Compound, Space group, System, Method, Remark, Result
Ni 5-atom cluster supported on TiN(111) with a complete O layer occupying the next layer of N sites, -, "best structure from the search, no reaction with the substrate", r²SCAN+rVV10, this method missed its lab check; an idealized termination, "energy gain per atom on clustering of isolated adatoms (positive if clustering is favorable) 0.62 eV; reaction energy for cluster(N) → cluster(N−1) + isolated adatom, all adsorbed 0.88 eV; energy per metal atom referenced to the bulk phase of the metal 1.72 eV; mean adsorption energy per atom relative to free atoms (positive = exothermic) 3.13 eV"
amorphous InGaZnO4 of low density (4.75 g/cm³), -, "In atom (neighbours O at 2.06, 2.11, 2.17, 2.19 and 2.25 Å; nearest metal Zn at 2.99 Å; 4.74 Å from the defect) at an O vacancy (charge +1; the missing O was bonded to 2 In and 1 Ga; nearest metals Ga at 1.8 Å, In at 2.3 Å, In at 2.6 Å, Zn at 2.7 Å and Ga at 3.1 Å)", DFT (r2SCAN), a learned potential made the glass; this form is never the stable one in HSE06, s-orbital spin population in the atom's PAW sphere 0.003 electrons; p spin population ρp inside the atom's PAW sphere 0.002 electrons; atomic d spin population ρd within the PAW radius 0.000 electrons
the reaction I2* → 2 I* on tetragonal MoSi2(112), -, -, non-spin-polarized r²SCAN+rVV10//rev-vdW-DF2, the same calculation in rev-vdW-DF2 missed its lab check; these minima needn't be the lowest, forward barrier height from the neighbouring reactant-side minimum to the transition state 0.049 eV; ETS − E(local minimum just after the TS) 2.066 eV
B3-type Zn₀.₆₇Mg₀.₃₃O:Sn with cation-site occupancies of 2.08% Sn and 2.08% compensating vacancies, -, "stress-free, Zn₃₀Mg₁₆SnO₄₈ SQS supercell, one configuration", HSE06 on r²SCAN+rVV10 geometries, not checked against measurements, energy relative to the wurtzite-type (B4) structure 43.5 meV per formula unit
monoclinic Ga₂O₃, -, "Li_Ga defect, gallium site having 6 oxygen neighbours, mean distance 2.00 Å, excess of spin-up over spin-down worth 1 μB at charge -1 and 0 μB at charge -2, charge -1 relaxed to a metastable form", hybrid DFT (HSE06), -, transition level ε(−/2−) measured from the VBM 1.36 eV; transition level ε(−/2−) measured down from the CBM 2.85 eV
Ru₂Si, Pnma, "Siᵢ defect, (Si-Ru)_Ru dumbbell interstitial, axis roughly ∥ ⟨001⟩", DFT (r2SCAN), -, relaxation volume in a 96-site supercell 17.6 Å3; Bader charge on the interstitial Si atom 1.51 e
amorphous In-Ga-Zn oxide (In:Ga:Zn = 10:1:1), -, "O atom (bonded to 3 In at 2.04 to 2.15 Å), defect-free, quenched sample 1", HSE06 on r²SCAN geometries, such values missed their lab check; a learned potential made the glass, ¹⁷O quadrupole coupling C_Q (eQV_zz/h) 4.72 MHz
S + In system (two neutral atoms in free space), -, "lowest electronic state found, unrestricted calculation", scalar-relativistic r²SCAN, the basis may hold a barely bound electron too tightly, 2M_S at R = 0.45 Å 1